PaScBa2O6 (space group No. 123)
functional: DFT-r2SCAN
volume: 15.8 Å³/atom

CrGaCsF6 (space group No. 76)
functional: r2SCAN+rVV10
volume: 15.6 Å³/atom